Formula  Symmetry  System  Method  Remark  Result
GdCd₂(11-20) surface  P6/mmm, #191  slab thickness = 4.9 Å  GGA-PBEsol  -  net magnetic moment 2.6 μB/atom
Po  Pm-3m, #221  -  HSE12s  -  density of states within about 0.2 eV of the Fermi level 0.530 states/eV per atom; mean Fermi velocity 17.82 10⁵ m/s
Hf₂Sb(001) surface  I4/mmm, #139  slab thickness = 9.4 Å  DFT-LDA  doubtful: it includes the strain energy of another functional's geometry  surface energy 2.6 J/m2
zinc-blende InAs  F-43m  Nb substituting for In, 6.25% Nb  HISS  -  calculated gap between filled and empty levels 0.917 eV; net spin moment of the cell 2 μB; largest spin moment on one atom 1.428 μB